Computed values

Task: estimate the HSE06 on r²SCAN geometries result for a Ga atom (bonded to 4 O; 3.16 Å from the defect) at interstitial H (charge -1; as H on metal; nearest metals Ga at 1.7 Å, Zn at 1.9 Å, Ga at 2.5 Å, Ga at 2.6 Å and Ga at 3.2 Å) in amorphous In-Ga-Zn oxide (In:Ga:Zn = 1:4:1) (remark: such values missed their lab check; a learned potential made the glass; usually not the lowest form at this charge).
Answer: quadrupole coupling C_Q of ⁷¹Ga -15.5 MHz

Q: What does LAK on r²SCAN geometries give for a Ga atom (bonded to 4 O at 1.85 to 1.89 Å) in amorphous In-Ga oxide (In:Ga = 1:2) (defect-free, quenched sample 7) (remark: such values missed their lab check; a learned potential made the glass)?
A: The quadrupole coupling C_Q of ⁷¹Ga is -15.8 MHz.

Task: estimate the r2SCAN result for a Ga atom (bonded to 5 O; 3.90 Å from the defect) at an O vacancy holding one H (charge -1; as H on metal; the missing O was bonded to 3 Ga; nearest metals Ga at 1.9 Å, Ga at 2.1 Å, Ga at 2.2 Å, Ga at 3.2 Å and Ga at 3.3 Å) in amorphous In-Ga oxide (In:Ga = 1:5) (remark: such values missed their lab check; a learned potential made the glass; metals trap two of the electrons, and in HSE06 such forms are almost never as stable as charge +1).
Answer: quadrupole coupling C_Q of ⁷¹Ga 13.0 MHz and field-gradient asymmetry η 0.56

Task: estimate the HSE06 on r²SCAN geometries result for a Ga atom (bonded to 4 O; 2.43 Å from the defect) at interstitial H (charge -1; as H on metal; nearest metals Ga at 1.7 Å, Zn at 1.8 Å, Zn at 2.3 Å, Ga at 2.4 Å and Ga at 3.5 Å) in amorphous In-Ga-Zn oxide (In:Ga:Zn = 1:1:2) (remark: such values missed their lab check; a learned potential made the glass; usually not the lowest form at this charge).
Answer: quadrupole coupling C_Q of ⁷¹Ga 17.1 MHz

Q: What does HSE06 on r²SCAN geometries give for a Ga atom (bonded to 4 O; 3.38 Å from the defect) at an O vacancy holding two H (charge +2; as one H on metal and a hydroxyl; the missing O was bonded to 2 Ga and 1 Zn; nearest metals Ga at 1.8 Å, Ga at 2.1 Å, Zn at 2.5 Å, Ga at 2.9 Å and Ga at 3.1 Å) in gallium zinc oxide (amorphous, 5 Ga per 1 Zn) (remark: such values missed their lab check; a learned potential made the glass; the sign means little, as η is near 1)?
A: The quadrupole coupling C_Q of ⁷¹Ga is -31.0 MHz.

Q: What does r2SCAN give for a Ga atom (neighbours O at 1.87, 1.90 and 1.92 Å; H at 1.57 Å; nearest metal Zn at 3.00 Å; 1.57 Å from the defect) at an O vacancy holding one H (charge +1; as H on metal; the missing O was bonded to 2 Ga and 1 Zn; nearest metals Ga at 1.6 Å, Zn at 2.6 Å, Ga at 2.7 Å, Ga at 2.9 Å and Ga at 3.1 Å) in amorphous mixed oxide of indium, gallium and zinc in the atomic proportions 1:2:1 (remark: such values missed their lab check; a learned potential made the glass)?
A: The quadrupole coupling C_Q of ⁷¹Ga is 28.7 MHz and the field-gradient asymmetry η is 0.72.

Task: estimate the HSE06 on r²SCAN geometries result for a Ga atom (bonded to 5 O; 3.91 Å from the defect) at interstitial H (charge -1; as H on metal; nearest metals Zn at 1.6 Å, Ga at 1.7 Å, Ga at 3.2 Å, Ga at 3.5 Å and Zn at 3.6 Å) in amorphous mixed oxide of indium, gallium and zinc in the atomic proportions 2:3:1 (remark: such values missed their lab check; a learned potential made the glass; usually not the lowest form at this charge; the sign means little, as η is near 1).
Answer: quadrupole coupling C_Q of ⁷¹Ga -17.8 MHz

Q: What does r2SCAN give for a Ga atom (bonded to 4 O; 3.41 Å from the defect) at interstitial H (charge -1; as H on metal; nearest metals Ga at 1.6 Å, Ga at 3.3 Å, Ga at 3.4 Å, Ga at 3.5 Å and Ga at 3.5 Å) in gallium zinc oxide (amorphous, 2 Ga per 1 Zn) (remark: such values missed their lab check; a learned potential made the glass; usually not the lowest form at this charge)?
A: The quadrupole coupling C_Q of ⁷¹Ga is -24.7 MHz and the field-gradient asymmetry η is 0.78.

Q: What does LAK on r²SCAN geometries give for a Ga atom (bonded to 4 O at 1.82 to 1.90 Å) in amorphous In-Ga-Zn oxide (In:Ga:Zn = 1:3:2) (defect-free, quenched sample 6) (remark: such values missed their lab check; a learned potential made the glass)?
A: The quadrupole coupling C_Q of ⁷¹Ga is 15.3 MHz.

Task: estimate the r2SCAN result for a Ga atom (neighbours O at 1.81, 1.87, 1.88 and 1.94 Å; nearest metal Ga at 2.89 Å; 2.6 Å from the defect) at an O vacancy (charge +2; the missing O was bonded to 2 In and 1 Ga; nearest metals Ga at 2.6 Å, In at 2.6 Å, In at 2.8 Å, In at 3.2 Å and In at 3.4 Å) in indium gallium oxide (amorphous, 2 In per 1 Ga) (remark: such values missed their lab check; a learned potential made the glass; includes a lasting rearrangement of the glass).
Answer: quadrupole coupling C_Q of ⁷¹Ga 33.2 MHz and field-gradient asymmetry η 0.27

Q: What does LAK on r²SCAN geometries give for a Ga atom (bonded to 4 O; 3.51 Å from the defect) at an O vacancy holding one H (charge +1; as H on metal; the missing O was bonded to 1 In, 1 Ga and 2 Zn; nearest metals Zn at 1.9 Å, Zn at 2.0 Å, Ga at 2.4 Å, In at 2.4 Å and Zn at 2.9 Å) in amorphous mixed oxide of indium, gallium and zinc in the atomic proportions 1:3:6 (remark: such values missed their lab check; a learned potential made the glass; the sign means little, as η is near 1)?
A: The quadrupole coupling C_Q of ⁷¹Ga is -10.6 MHz.

Q: What does r2SCAN give for a Ga atom (bonded to 4 O; 2.66 Å from the defect) at interstitial H (charge -1; as H on metal; nearest metals Ga at 1.6 Å, Ga at 2.0 Å, Ga at 2.7 Å, Ga at 2.9 Å and Ga at 2.9 Å) in amorphous form of Ga2O3 (remark: such values missed their lab check; a learned potential made the glass; usually not the lowest form at this charge)?
A: The quadrupole coupling C_Q of ⁷¹Ga is 20.9 MHz and the field-gradient asymmetry η is 0.49.